r2SCAN on HSE06 geometries run on m-HfO2, complex formed by a Si substitutional on Hf and a S substitutional on O (SiHf–SO), charge -1, spin 1/2, on the O site with 4 Hf at a mean 2.20 Å, about C1 symmetry, nucleus: O with 3 Hf at 2.04 to 2.18 Å, 4.84 Å from the atom with the most spin (remark: this charge is never the stable one; in a test radical the isotropic part was over 25% off the all-electron value) finished: ¹⁷O A_iso = -11.1 MHz, anisotropic ¹⁷O hyperfine coupling constant b (A∥ = a + 2b) = -2.69 MHz